First-principles data

1. hexagonal La₂O₃ (space group P3̄m1), -2% strain applied along the [0001] axis: DFT-PBE lowest optical phonon at the zone centre (negative if imaginary) 100.5 cm⁻¹, mean electronic relative permittivity 4.785, long-wavelength refractive index (mean over directions) 2.188, birefringence (extraordinary less ordinary index) -0.016 [lab value: unstrained La2O3 (P-3m1): electronic permittivity = 4 (refractive index squared), refractive index = 2]
2. Al₃Ga₂YN₆ (space group P3m1): MACE-MPA-0 (machine-learned potential) volume 12.2 Å³ per atom